First-principles data

formula, method, remark, result
"crystalline MoVN2 electrode on a-Al2O3, with 7 O/nm² at the interface", r2SCAN, a learned potential made the glass, work function of the separated electrode 6.281 eV
crystalline CdRh electrode on a-HfO2, r2SCAN, a learned potential made the glass, work function of the separated electrode 4.482 eV; unrelaxed interfacial separation energy per unit area 1.043 J/m2
MgZr electrode on a-ZrO2, r2SCAN, a learned potential made the glass, work function of the separated electrode 3.485 eV; unrelaxed interfacial separation energy per unit area 2.634 J/m2
"largely disordered La3Lu electrode on a-ZrO2, with 4.5 O/nm² at the interface", r2SCAN, a learned potential made the glass, work function of the separated electrode 2.870 eV
"crystalline Cu3W electrode on a-ZrO2, with 7 O/nm² at the interface", r2SCAN, a learned potential made the glass, work function of the separated electrode 5.516 eV; unrelaxed interfacial separation energy per unit area 3.125 J/m2
"largely disordered CdPt electrode on a-HfO2, with 4.5 O/nm² at the interface", r2SCAN, a learned potential made the glass, work function of the separated electrode 5.182 eV
"crystalline Ir3Be electrode on a-HfO2, with 7 O/nm² at the interface", r2SCAN, a learned potential made the glass, work function of the separated electrode 5.249 eV; unrelaxed interfacial separation energy per unit area 3.133 J/m2
Zn3Hf on amorphous HfO2, r2SCAN, a learned potential made the glass, work function of the separated electrode 3.857 eV; unrelaxed interfacial separation energy per unit area 1.768 J/m2
"crystalline Mo3Pb electrode on a-HfO2, with 2 O/nm² at the interface", r2SCAN, a learned potential made the glass, work function of the separated electrode 4.469 eV; unrelaxed interfacial separation energy per unit area 1.941 J/m2
"crystalline Zr3HfN4 electrode on a-ZrO2, with 2 O/nm² at the interface", r2SCAN, a learned potential made the glass, work function of the separated electrode 4.550 eV; unrelaxed interfacial separation energy per unit area 4.539 J/m2
SnTa on amorphous ZrO2, r2SCAN, a learned potential made the glass, work function of the separated electrode 4.363 eV; unrelaxed interfacial separation energy per unit area 0.571 J/m2
"largely disordered Tc3Ca electrode on a-ZrO2, with 2 O/nm² at the interface", r2SCAN, a learned potential made the glass, work function of the separated electrode 3.148 eV; unrelaxed interfacial separation energy per unit area 3.558 J/m2
Pd3Ti electrode on a-ZrO2, r2SCAN, a learned potential made the glass, work function of the separated electrode 4.262 eV; unrelaxed interfacial separation energy per unit area 1.870 J/m2
crystalline NiRh electrode on a-Al2O3, r2SCAN, a learned potential made the glass, work function of the separated electrode 4.957 eV; unrelaxed interfacial separation energy per unit area 1.166 J/m2
crystalline Ru3Pt on amorphous ZrO2, r2SCAN, a learned potential made the glass, work function of the separated electrode 5.202 eV; unrelaxed interfacial separation energy per unit area 1.494 J/m2
"crystalline HfVN2 electrode on a-HfO2, with 2 O/nm² at the interface", r2SCAN, a learned potential made the glass, work function of the separated electrode 4.579 eV; unrelaxed interfacial separation energy per unit area 3.708 J/m2
W electrode on a-Al2O3, r2SCAN, a learned potential made the glass, work function of the separated electrode 4.405 eV; unrelaxed interfacial separation energy per unit area 2.442 J/m2
Al3Au electrode on a-HfO2, r2SCAN, a learned potential made the glass, work function of the separated electrode 4.123 eV; unrelaxed interfacial separation energy per unit area 2.063 J/m2
crystalline Nb3ScC4 electrode on a-HfO2, r2SCAN, a learned potential made the glass, work function of the separated electrode 3.534 eV; unrelaxed interfacial separation energy per unit area 1.556 J/m2
crystalline Nb3VN4 on amorphous ZrO2 with 2 O/nm² between them, r2SCAN, a learned potential made the glass, work function of the separated electrode 4.514 eV; unrelaxed interfacial separation energy per unit area 3.094 J/m2
Tl3Ni electrode on a-Al2O3, r2SCAN, a learned potential made the glass, work function of the separated electrode 3.462 eV; unrelaxed interfacial separation energy per unit area 0.355 J/m2
"crystalline RuW electrode on a-ZrO2, with 7 O/nm² at the interface", r2SCAN, a learned potential made the glass, work function of the separated electrode 5.812 eV; unrelaxed interfacial separation energy per unit area 2.648 J/m2
crystalline TiN electrode on a-Al2O3, r2SCAN, a learned potential made the glass, work function of the separated electrode 2.748 eV; unrelaxed interfacial separation energy per unit area 1.330 J/m2
Ni3Ir on amorphous ZrO2, r2SCAN, a learned potential made the glass, work function of the separated electrode 4.435 eV; unrelaxed interfacial separation energy per unit area 2.123 J/m2
crystalline Hf3VN4 electrode on a-Al2O3, r2SCAN, a learned potential made the glass, work function of the separated electrode 4.639 eV; unrelaxed interfacial separation energy per unit area 1.012 J/m2
crystalline Al3Re electrode on a-HfO2, r2SCAN, a learned potential made the glass, work function of the separated electrode 4.208 eV; unrelaxed interfacial separation energy per unit area 2.509 J/m2
crystalline HfAlN2 electrode on a-HfO2, r2SCAN, a learned potential made the glass, work function of the separated electrode 3.318 eV; unrelaxed interfacial separation energy per unit area 3.645 J/m2
crystalline Ti3Au on amorphous HfO2, r2SCAN, a learned potential made the glass, work function of the separated electrode 3.707 eV; unrelaxed interfacial separation energy per unit area 4.089 J/m2
crystalline Ti3ScN4 on amorphous HfSiO4, r2SCAN, a learned potential made the glass, work function of the separated electrode 2.351 eV; unrelaxed interfacial separation energy per unit area 1.086 J/m2
crystalline Ti3ZrN4 electrode on a-HfO2, r2SCAN, a learned potential made the glass, work function of the separated electrode 2.513 eV; unrelaxed interfacial separation energy per unit area 1.810 J/m2
largely disordered Zr3Zn on amorphous HfO2, r2SCAN, a learned potential made the glass, work function of the separated electrode 3.501 eV; unrelaxed interfacial separation energy per unit area 3.647 J/m2
"crystalline W3TiN4 electrode on a-Al2O3, with 2 O/nm² at the interface", r2SCAN, a learned potential made the glass, work function of the separated electrode 4.686 eV; unrelaxed interfacial separation energy per unit area 2.648 J/m2